| compound | space group | case | theory | remark | result | expt. |
|---|---|---|---|---|---|---|
| orthorhombic Si4TiV2Zr | Pmmm, no. 47 | - | PET-MAD-S 1.6 (machine-learned potential) | without LO-TO splitting | maximum zone-center phonon frequency (no LO-TO splitting) 372 cm⁻¹ | - |
| Er8CoGa3 | P63mc | - | PBE | - | length of lattice vector a 9.915 Å; c lattice constant 6.876 Å | a = 9.918, c = 6.813 Å (Pr8CoGa3 type) |
| ZrGeO4 | P-4m2 | on the lattice of ZrHfO4 | HSE06@PBE | - | calculated smallest valence-to-conduction band gap at the same k-point 1.520 eV | - |
| rhombohedral ordered Sn0.1Ge0.9 | R3m, no. 160 | under uniaxial strain of -3.6% in the [1-100] direction | r2SCAN | doubtful: the k-mesh, or the interpolation on it, may be too coarse | DOS within ~0.2 eV of E_F 0.035 states/eV per atom | - |